[RPBE] V_O defect in the interface region of a-SiO2 on a-InGaZnO4, 3.1 Å into the amorphous InGaZnO4 from interface 2, total charge 0, reaction: the O vacancy + H2 → 2 H on its cations (remark: one path at one site in one model; an end point may not be fully relaxed; the path dips below its end; not checked against measurements): EFS − E(site⁰) − E(H2, gas) = 0.87 eV
[ωB97M-V//ωB97X-D3(BJ)] gaseous CoOI2, name: diiodooxocobalt (remark: not checked against measurements; a ground state's spin is unsure; not a one-electron transition, so may not be a spectrum's first strong band; probably a little low, as the bonds to iodine come out too short): vertical electron affinity (VEA) = 3.56 eV
[LAK on r2SCAN geometries] non-crystalline In–Ga–Zn oxide with [In]:[Ga]:[Zn] = 1:1:2, Zn atom (neighbours O at 1.84, 1.85 and 2.01 Å; nearest metal In at 2.95 Å; 2.48 Å from the defect) at an O vacancy (charge +1; the missing O was bonded to 1 In, 1 Ga and 2 Zn; nearest metals In at 1.6 Å, Zn at 2.3 Å, Zn at 2.5 Å, Ga at 2.7 Å and Zn at 3.5 Å) (remark: not checked against measurements; a learned potential made the glass; the isotropic part lacks core polarization; this form is never the stable one in HSE06): A_iso(⁶⁷Zn) = -29.9 MHz, smallest-magnitude ⁶⁷Zn A-tensor principal component = -22.0 MHz, ⁶⁷Zn hyperfine principal value (intermediate in magnitude) = -29.7 MHz, principal value of A(⁶⁷Zn) with the largest magnitude = -38.0 MHz
[HSE06 ΔSCF on r2SCAN geometries] amorphous In-Ga-Zn oxide (In:Ga:Zn = 3:1:2), In atom (with a share of the trapped electrons; neighbours O at 2.06, 2.07, 2.17, 2.26 and 2.27 Å; nearest metal In at 3.02 Å; 4.7 Å from the defect) at an O vacancy holding one H (charge -1; as H on metal; the missing O was bonded to 2 In, 1 Ga and 1 Zn; nearest metals Zn at 1.9 Å, Ga at 2.0 Å, In at 2.1 Å, In at 2.4 Å and Ga at 3.4 Å) (remark: not checked against measurements; a learned potential made the glass; it may ionize in a larger cell; metals trap two of the electrons, and in HSE06 such forms are almost never as stable as charge +1; without the cell's charged background, about 0.2 eV higher per unit of positive charge): ΔEB(In 3d) with respect to the pristine-film In average = -0.35 eV